Computed values

LAK on r²SCAN geometries run on low-density non-crystalline InGaZnO4 (mass density 4.75 g/cm³), In atom (bonded to 5 O; to 6 O without the defect; 2.73 Å from the defect) at an O vacancy (charge +2; the missing O was bonded to 2 In and 1 Ga; nearest metals Ga at 1.7 Å, In at 2.5 Å, In at 2.7 Å, Zn at 3.1 Å and In at 3.4 Å) (remark: such values missed their lab check, which had only other elements; a learned potential made the glass) finished: ¹¹⁵In C_Q = 291 MHz